DFT results

We ran DFT-PBEsol on the neutral point defect Pb_Te in rock-salt PbTe (space group Fm-3m) (supercell of 32 atoms) (remark: doubtful) and found that its net spin magnetic moment per cell is 0.244 μB and its maximum local spin moment is 0.039 μB.

When Mn substituting for Ag in Ag2CdGeS4 (space group I-42m) (1 in 8) is calculated with DFT-PBEsol (remark: doubtful: the moment doesn't fit the electron count, so bands are partly filled on this k-mesh), the net spin magnetic moment per cell is 4.222 μB and the maximum local spin moment is 3.783 μB.